trigonal GeSi3 [P3m1], neutral antisite silicon on the germanium sublattice (site 3 of 3), 48-atom cell, Si-rich
functional: DFT-PBE
remark: doubtful: it includes the strain energy of another functional's geometry
ΔEf: 0.1 eV

hexagonal MoNiP [P-62m], neutral antisite phosphorus on the molybdenum sublattice, 27-atom cell, from the pure elements
functional: DFT-PBE
remark: doubtful: it includes the strain energy of another functional's geometry
ΔEf: 2.3 eV

InGaNSb [R3m], neutral Ga-on-In antisite, 28-atom cell, from the pure elements
functional: DFT-PBEsol
ΔEf: 0.2 eV

Hf3As2S3 [P-62m], neutral Hf vacancy, 24-atom cell, from the pure elements
functional: r2SCAN+SOC
remark: doubtful: it includes the strain energy of another functional's geometry
ΔEf: 5.2 eV

hexagonal IIr2La2 [P6_3/mmc], neutral antisite iridium on the iodine sublattice, 30-atom cell, from the pure elements
functional: PET-OMat-S (machine-learned potential)
ΔEf: 3.3 eV

zinc-blende aluminium antimonide, neutral antisite aluminum on the antimony sublattice, 32-atom cell, Al-rich
functional: DFT-PBEsol
remark: doubtful: it includes the strain energy of another functional's geometry
ΔEf: 2.1 eV

rhombohedral Si5Sn3 [R3m], neutral silicon vacancy (site 3 of 5), 32-atom cell, Si-rich
functional: optB88-vdW
remark: doubtful: it includes the strain energy of another functional's geometry
ΔEf: 2.1 eV

monoclinic Ge3N8Si3 [C2], neutral silicon vacancy (site 1 of 2), 28-atom cell, from the pure elements
functional: MACE-MPA-0 (machine-learned potential)
ΔEf: 9.3 eV

In2AsSb [P-4m2], neutral Sb vacancy, 32-atom cell, from the pure elements
functional: DFT-PBE
ΔEf: 2.0 eV

rhombohedral Al2AsP [R3m], neutral native arsenic interstitial, 28-atom cell, from the pure elements
functional: DFT (LDA)
remark: doubtful: it includes the strain energy of another functional's geometry
ΔEf: 3.0 eV

orthorhombic O8Si3Sn [Cmmm], neutral silicon vacancy (site 1 of 2), 24-atom cell, from the pure elements
functional: optB88-vdW
ΔEf: 12.4 eV

tetragonal GeHfO8SiZr [I-4], neutral antisite zirconium on the hafnium sublattice, 48-atom cell, from the pure elements
functional: revPBE
remark: doubtful: it includes the strain energy of another functional's geometry
ΔEf: 0.3 eV

monoclinic As5Ga2In3 [Cm], neutral gallium vacancy (site 2 of 2), 30-atom cell, from the pure elements
functional: vdW-DF-cx
remark: doubtful: it includes the strain energy of another functional's geometry
ΔEf: 3.1 eV

trigonal C3GeSi3Sn [P3m1], neutral interstitial copper atom, 32-atom cell, from the pure elements
functional: SevenNet-l3i5 (machine-learned potential)
ΔEf: 0.4 eV

hexagonal NbS2Sn [P6_3/mmc], neutral tin vacancy, 32-atom cell, from the pure elements
functional: PET-MAD-S 1.6 (machine-learned potential)
ΔEf: 0.8 eV

YScInN3 [I4mm], neutral Sc vacancy, 30-atom cell, from the pure elements
functional: r2SCAN+rVV10
ΔEf: 9.6 eV

rhombohedral RhRu [R-3m], neutral interstitial oxygen atom, 32-atom cell, Rh-rich
functional: DFT-PBE
remark: doubtful: it includes the strain energy of another functional's geometry
ΔEf: 2.1 eV

SiGe [Cm], neutral Si vacancy (next to 2 Ge and 2 Si), 36-atom cell, Ge-rich
functional: DFT (LDA)
remark: doubtful: it includes the strain energy of another functional's geometry
ΔEf: 3.4 eV

monoclinic CdMgO6Zn4 [P2/m], neutral oxygen vacancy (site 3 of 4), 24-atom cell, from the pure elements
functional: MACE-MPA-0 (machine-learned potential)
ΔEf: 4.6 eV

tetragonal Al5CuMo2 [P4/mmm], neutral antisite aluminum on the molybdenum sublattice (next to 12 Al), 32-atom cell, from the pure elements
functional: MACE-MPA-0 (machine-learned potential)
ΔEf: 1.3 eV

rhombohedral AlGa3O8Zn2 [R-3m], neutral antisite gallium on the zinc sublattice, 28-atom cell, from the pure elements
functional: MACE-MPA-0 (machine-learned potential)
ΔEf: -0.1 eV

alpha-NaH2N [Fddd], neutral Na interstitial, 32-atom cell, from the pure elements
functional: DFT-r2SCAN
ΔEf: 1.0 eV

monoclinic MoPt4Si6Zr [Pm], neutral platinum vacancy (site 1 of 4), 24-atom cell, from the pure elements
functional: PET-MAD-S 1.6 (machine-learned potential)
ΔEf: 3.0 eV

cubic Hf3InN4 [Pm-3m], neutral hafnium vacancy, 32-atom cell, from the pure elements
functional: DFT-r2SCAN
remark: doubtful
ΔEf: 1.2 eV